Computed values

When Y₃ScB₈ (yttrium scandium boride) (space group #191) is calculated with r²SCAN, the ρ_calc is 4.725 g/cm3, the mean nearest-neighbor separation is 2.129 Å, the cell parameter a is 6.531 Å, the cell length c is 3.788 Å, the mean interatomic distance between scandium and its 12 nearest neighbouring atoms is 2.639 Å and the mean interatomic distance between yttrium and its 12 nearest neighbouring atoms is 2.684 Å.
When neutral Liᵢ in GeSi₂ (space group #8) (36-atom supercell) is calculated with GGA-PBEsol, the largest displacement of a host atom is 0.093 Å.